Task: estimate the PET-OMat-S (machine-learned potential) result for Pt2Pd2GeSi3 (Pm).
Answer: shear modulus (Hill average) 55.90 GPa and Young's modulus (Hill average) 149.1 GPa